According to DFT (LDA), a neutral Na-on-Li antisite (Na_{Li}) in NaLiNb2O6 in R3, no. 146 (40-atom supercell, referenced to the pure elements) has an E_f of 0.35 eV.

At the DFT-PBEsol level, the (11-20) surface of LiSbTe2 in P-3m1 (4.3 Å film) shows a surface energy of 0.32 J/m².

At the optB86b-vdW level, wurtzite gallium nitride(10-10) surface (5.5 Å slab) shows an E_vac − E_VBM of 5.91 eV. As measured, GaN (P63mc) has an ionisation energy of 7.5 eV (p-type; sum of electron affinity and band gap).

According to rVV10, a sheet of GeSb2Se2Te2 has a cell parameter a of 4.180 Å and a separation of the outermost nuclei along the surface normal of 11.00 Å.

At the vdW-DF-C09 level, BaNi2P2 in I4/mmm shows an average DOS within approximately ±0.2 eV of the Fermi level of 0.730 states/eV per atom.

According to SCAN, Hf2Zr2CN3 in R-3m has an average DOS within approximately ±0.4 eV of the Fermi level of 0.245 states/eV per atom.

According to DFT-PBE, the neutral I vacancy (V_{I}) in a sheet of germanium diiodide (GeI2) (supercell of 36 atoms) has a total spin magnetic moment of the cell of 1 μ_B and a largest local spin magnetic moment μ_spin of 0.052 μ_B.

According to DFT (LDA), TiBrCl(100) surface in P4/nmm, no. 129 (11.0 Å slab) has an electron affinity of 3.99 eV.

According to DFT (r2SCAN), a substitutional P impurity at the C site (P_{C}) (next to 2 Mo, 3 Ta and 1 W) in Ta2WMoC4 in C2, no. 5 (1 out of 12) has a cell parameter a of 5.782 Å, a lattice parameter b of 10.43 Å, a cell length c of 2.996 Å, an avg. dopant–NN distance (6 neighbors) of 2.369 Å and a ΔV_atom/V_atom of 3.325 %.

According to PET-MAD-S 1.6 (machine-learned potential), cesium hexafluorozirconate (Cs2ZrF6) in P-3m1, no. 164 has a ΔHf of -3.72 eV atom⁻¹.

According to DFT (r2SCAN), the neutral Li vacancy (V_{Li}) in chalcopyrite lithium indium telluride (supercell of 32 atoms) has an average outward displacement of the defect's nearest neighbors of -0.141 Å and a maximum change in position of a host atom of 0.150 Å.

At the PBE+D3(BJ) level, MgZn5O6 in P3m1, no. 156 shows a calculated largest spacing between adjacent energy levels near the Fermi level of 0.974 eV and a calculated ε(lowest unoccupied) − ε(highest occupied) of 0.974 eV.

At the DFT-PBE level, CsMn2P2(101) surface in I4/mmm, no. 139 (3.7 Å slab) (remark: doubtful) shows an average DOS within approximately ±0.2 eV of the Fermi level of 0.291 states/eV per atom and a degree of spin polarisation around EF of -37.34 %.

At the DFT-PBE level, the neutral Fe vacancy (V_{Fe}) in LiNbO3-type ScFeO3 (40-atom supercell, referenced to the pure elements) shows an E_f of 2.87 eV.

At the DFT-PBEsol level, a substitutional Hf impurity at the Sc site (Hf_{Sc}) (site 1 of 2) in Sc2TaNbO8 in P2, no. 3 (1 out of 4) shows a cell parameter a of 4.815 Å, a lattice parameter b of 5.679 Å, a cell length c of 5.112 Å, an avg. dopant–NN distance (6 neighbors) of 2.076 Å and a ΔV_atom/V_atom of 0.654 %.

According to PET-OMat-S (machine-learned potential), ZrSn2GeSi2N8 in Pm, no. 6 (remark: doubtful: the cell and its end members may not have kept one structure) has a mixing enthalpy with respect to Pm Sn3GeSi2N8 and Pm Zr3GeSi2N8 of 12.33 meV atom⁻¹.